DFT results

We ran PBEsol+SOC on a nitrogen atom occupying an oxygen lattice site in K2LaO6I (Fm-3m) (with 16.7% nitrogen) and found that its net spin moment of the cell is 1 μB, its largest spin moment on one atom is 0.509 μB and its largest orbital moment on one atom, in size is 0.014 μB.

We ran r2SCAN on a magnesium atom occupying an iron lattice site in LiLa2FeO6 (R-3) (1 out of 4) (remark: not the ground state) and found that its net spin moment of the cell is 6 μB and its largest spin moment on one atom is 2.482 μB.

When a vanadium atom occupying a mercury lattice site in zinc-blende HgS (1 out of 27) is calculated with LDA (remark: doubtful: the moment doesn't fit the electron count, so bands are partly filled on this k-mesh), the net spin moment of the cell is 2.29 μB and the largest spin moment on one atom is 2.144 μB.

We ran LDA on Al substituting for Sn in Mg3CdSn2O8 (C2/m) (1 in 4) (remark: doubtful: the moment doesn't fit the electron count, so bands are partly filled on this k-mesh) and found that its net spin moment of the cell is 0.838 μB and its largest spin moment on one atom is 0.143 μB.

When a neutral Ba vacancy in Ba2ScBiO6 (R-3) (30-atom cell) is calculated with optPBE-vdW (remark: doubtful: the moment doesn't fit the electron count, so bands are partly filled on this k-mesh), the net spin moment of the cell is 1.399 μB and the largest spin moment on one atom is 0.201 μB.

We ran r2SCAN on Ta substituting for In in zinc-blende InSb (F-43m) (1 in 16) and found that its net spin moment of the cell is 2 μB and its largest spin moment on one atom is 1.206 μB.

When neutral antisite carbon on the nitrogen sublattice in Rb2HgC4N4 (I41/amd) (44-atom supercell) is calculated with PBEsol+D3(BJ), the net spin moment of the cell is 1 μB and the largest spin moment on one atom is 0.539 μB.

We ran AM05 on a neutral magnesium vacancy (next to 3 S and 1 Se) in Mg2Cd2S3Se (Cm) (32-atom supercell) (remark: doubtful: the moment doesn't fit the electron count, so bands are partly filled on this k-mesh) and found that its net spin moment of the cell is 1.775 μB and its largest spin moment on one atom is 0.267 μB.

When a tin atom occupying a bismuth lattice site in Ca2BiTaO6 (R-3) (1 out of 4) is calculated with r²SCAN+rVV10 (remark: doubtful), the net spin moment of the cell is 0.407 μB and the largest spin moment on one atom is 0.099 μB.

We ran HSE06 on a cadmium atom occupying a lutetium lattice site in zircon LuVO4 (1 out of 8) and found that its net spin moment of the cell is 1 μB.

We ran SCAN on a gold atom occupying a magnesium lattice site in SrMg2H6 (P4/mmm) (1 out of 8) and found that its net spin moment of the cell is 1 μB and its largest spin moment on one atom is 0.281 μB.

When a tantalum atom occupying a tin lattice site (site 2 of 2) in SnS2 (R-3m) (1 out of 12) is calculated with optB88-vdW (remark: doubtful: the moment doesn't fit the electron count, so bands are partly filled on this k-mesh), the net spin moment of the cell is 0.547 μB and the largest spin moment on one atom is 0.186 μB.

We ran vdW-DF-cx on a nickel atom occupying an antimony lattice site (3-fold site) in Sb2AsS2 (C2/m) (1 out of 12) and found that its net spin moment of the cell is 0.927 μB and its largest spin moment on one atom is 0.438 μB.

We ran r2SCAN on a neutral potassium vacancy in Cs2K2HgAs2 (R-3m) (28-atom supercell) and found that its net spin moment of the cell is 1 μB and its largest spin moment on one atom is 0.097 μB.

We ran LDA on an aluminum atom occupying a tin lattice site (site 1 of 2) in NaLiSn2Br6 (R3) (1 out of 6) and found that its net spin moment of the cell is 1 μB and its largest spin moment on one atom is 0.214 μB.

We ran HSE06 on a manganese atom occupying a chromium lattice site in quadruple perovskite YCr4Cu3O12 (1 out of 8) (remark: doubtful) and found that its net spin moment of the cell is 13 μB and its largest spin moment on one atom is 2.937 μB.

We ran MS-B86bl on an indium atom occupying a tellurium lattice site in beta-TeO3 (1 out of 8) and found that its net spin moment of the cell is 3 μB and its largest spin moment on one atom is 0.302 μB.

When a nitrogen atom occupying an oxygen lattice site in RaSrNiWO6 (F-43m) (1 out of 24) is calculated with BEEF-vdW (remark: not the ground state; doubtful: the moment doesn't fit the electron count, so bands are partly filled on this k-mesh), the net spin moment of the cell is 7.666 μB and the largest spin moment on one atom is 1.628 μB.

We ran r2SCAN on a niobium atom occupying an iridium lattice site in Sr4IrO6 (R-3c) (1 out of 4) and found that its net spin moment of the cell is 2 μB and its largest spin moment on one atom is 0.534 μB.

We ran SCAN on a carbon atom occupying an oxygen lattice site in inverse perovskite Ca3SnO (1 out of 8) (remark: doubtful: the moment doesn't fit the electron count, so bands are partly filled on this k-mesh) and found that its net spin moment of the cell is 1.25 μB and its largest spin moment on one atom is 0.137 μB.

When a neutral interstitial lithium atom in ZrSnPt2S8 (P3m1) (36-atom supercell) is calculated with HSE06 (remark: doubtful), the net spin moment of the cell is 0.500 μB and the largest spin moment on one atom is 0.098 μB.

We ran r²SCAN+D3(BJ) on a neutral phosphorus vacancy in CsCaP (P4/nmm) (48-atom supercell) (remark: doubtful: the moment doesn't fit the electron count, so bands are partly filled on this k-mesh) and found that its net spin moment of the cell is 0.750 μB and its largest spin moment on one atom is 0.046 μB.

We ran MS1 on a tin atom occupying a boron lattice site in chalcopyrite CuBS2 (1 out of 8) and found that its net spin moment of the cell is 1 μB and its largest spin moment on one atom is 0.224 μB.

We ran r2SCAN on Zr substituting for Gd in hexagonal Gd2O3 (P-3m1) (1 in 12) (remark: doubtful) and found that its net spin moment of the cell is 76.2 μB and its largest spin moment on one atom is 6.727 μB.

We ran PBEsol on a rhodium atom occupying a titanium lattice site in ilmenite-type ZnTiO3 (R-3) (1 out of 8) and found that its net spin moment of the cell is 0.999 μB and its largest spin moment on one atom is 0.528 μB.

When a selenium atom occupying a carbon lattice site (site 1 of 7) in 21R-SiC (with 14.3% selenium) is calculated with PBEsol (remark: doubtful), the net spin moment of the cell is 0.161 μB and the largest spin moment on one atom is 0.065 μB.

We ran BLYP on a sodium atom occupying a strontium lattice site (10-fold site) in Sr3TiO5 (I4/mcm) (1 out of 12) and found that its net spin moment of the cell is 1.003 μB and its largest spin moment on one atom is 0.189 μB.

We ran AM05 on W substituting for Ag in delafossite AgInO2 (R-3m) (1 in 7) (remark: doubtful: the moment doesn't fit the electron count, so bands are partly filled on this k-mesh) and found that its net spin moment of the cell is 1.591 μB and its largest spin moment on one atom is 1.132 μB.

When a bromine atom occupying a tellurium lattice site (next to 3 Al) in Ga3AlTeSe3 (P3m1) (1 out of 6) is calculated with LDA (remark: doubtful), the net spin moment of the cell is 0.497 μB and the largest spin moment on one atom is 0.020 μB.

When a lutetium atom occupying a strontium lattice site in SrS3 (Aea2) (with 25% lutetium) is calculated with PBEsol+D3(BJ) (remark: doubtful: the moment doesn't fit the electron count, so bands are partly filled on this k-mesh), the net spin moment of the cell is 0.698 μB and the largest spin moment on one atom is 0.204 μB.

We ran PBEsol+U on N substituting for O (next to 2 H) in H2FePO5 (C2/c) (3.33% N) (remark: not the ground state) and found that its net spin moment of the cell is 29 μB and its largest spin moment on one atom is 4.347 μB.

When a lithium atom occupying an indium lattice site in InGaZnO4 (R3m) (1 out of 4) is calculated with r2SCAN, the net spin moment of the cell is 2 μB and the largest spin moment on one atom is 0.553 μB.